First-principles data

gas-phase dissociative electron attachment e⁻ + (CH2SiH2)3 → C3H11Si3⁻ (SMILES [CH]1[SiH2]C[SiH2]C[SiH2]1) + H, parent molecule: 1,3,5-trisilacyclohexane by CCSD(T)//ωB97X-D3(BJ) (remark: not checked against measurements) → thermochemical onset at 0 K 2.29 eV